RPBE on r2SCAN+rVV10 geometries predicts that a ferroelectric Pca2_1 Hf0.5Zr0.5O2(001) film sandwiched between N-terminated TiN(111) electrodes under short-circuit conditions (8 cation planes thick, ordered alloy, rock-salt TiN strained to fit the film, abrupt single-domain model, polarization counted from cubic fluorite, with 1 O removed for each outermost cation at its top interface) (remark: not checked against measurements; an electrode reconstructed; such voltages were far off in lab checks, mostly with the wrong sign) has a (φn^top − φn^bottom)/e at zero displacement field of -1.19 V.

LDA on r2SCAN+rVV10 geometries predicts that the short-circuited Mo(110)/Pca2_1-Hf0.5Zr0.5O2(001)/Mo(110) heterostructure (8 cation planes thick, ordered alloy, bcc Mo strained to fit the film, abrupt single-domain model, polarization counted from cubic fluorite, with Al in place of the metal of the electrode's first plane at its top interface) (remark: not checked against measurements; an electrode reconstructed; such voltages were far off in lab checks, mostly with the wrong sign) has a (φn^top − φn^bottom)/e at zero displacement field of -0.53 V.

TASK on r2SCAN+rVV10 geometries predicts that (0001)-oriented wurtzite Al0.67Sc0.33N between shorted (110)-oriented molybdenum electrodes (8 cation planes thick, ordered alloy with zigzag chains of the rarer cation, bcc Mo strained to fit the film, abrupt single-domain model, with 1/3 H added for each outermost cation at its top interface) (remark: not checked against measurements; such voltages were far off in lab checks, mostly with the wrong sign) has a (φn^top − φn^bottom)/e at zero displacement field of -0.01 V.